CaGa2Te4 (space group P-42m, #111) / PBEsol / heat of formation -0.5 eV atom⁻¹
In3Al3P2Sb4 (space group P3m1, #156), 1.5 GPa / PBEsol / softest optical mode frequency at q = 0 (negative if unstable) 26.05 cm^-1
AgCuCdSnS4 (space group I-4, #82) / PBEsol / softest optical mode frequency at q = 0 (negative if unstable) 44.49 cm^-1 / orientation-averaged phonon thermal conductivity at 300 K 2.740 W m⁻¹ K⁻¹ / lattice contribution to the thermal conductivity normal to the c axis at 300 K 2.921 W m⁻¹ K⁻¹ / phonon thermal conductivity along the c-axis at 300 K 2.380 W m⁻¹ K⁻¹ / lattice thermal conductivity (κxx + κyy + κzz)/3 at 300 K with one isotope per element 2.760 W m⁻¹ K⁻¹
L12 FePt3 (space group Pm-3m, #221), +3% axial strain in the [110] direction / PBEsol+DMFT (remark: not the ground state) / calculated band-gap energy 0.0 eV
CsTaAs2 (space group I-42d) / HSE06 / calculated lowest direct band-gap energy E_dir 0.576 eV
cobalt digermanide (space group Cmce, #64), ε_biax = +3% in the (100) plane / r2SCAN (remark: without LO-TO splitting) / maximum zone-center phonon frequency (no LO-TO splitting) 278 cm^-1
NaScBi2O6 (space group R3) / PBEsol / softest optical mode frequency at q = 0 (negative if unstable) 113.2 cm^-1
ordered Rb0.8Cs0.2H (space group R-3m, #166) / PBEsol / softest optical mode frequency at q = 0 (negative if unstable) 29.65 cm^-1 / mean clamped-ion dielectric constant 3.039 / n_avg (long-wavelength limit, mean over directions) 1.743 / linear birefringence (e-ray index minus o-ray index) 0.000
GaSb6P2As5 (space group R3m) / r2SCAN / DOS within ~0.4 eV of EF 0.206 states/eV per atom
Ga2AlBAs4 (space group P-42m, #111) / PET-OMat-S (machine-learned potential) / elastic constant C44 56.61 GPa / Hill-averaged Poisson ratio 0.239 / calculated Vickers hardness (empirical relation) 7.020 GPa / longitudinal wave velocity of the polycrystalline aggregate 5.358 km s⁻¹ / polycrystalline transverse sound velocity 3.139 km s⁻¹ / Debye temperature from elastic constants 375.7 K
NbCoNiAl (space group F-43m, #216), -1% axial strain in the [111] direction / r2SCAN / softest optical mode frequency at q = 0 (negative if unstable) 176.9 cm^-1
Sr2AuP (space group R3m) / PET-OMAD-S (machine-learned potential) / VRH shear modulus G 16.13 GPa / Young's modulus E in the Hill approximation 42.10 GPa / elastic constant C11 55.03 GPa / elastic constant C12 27.77 GPa / elastic constant C13 24.31 GPa / elastic constant C33 61.10 GPa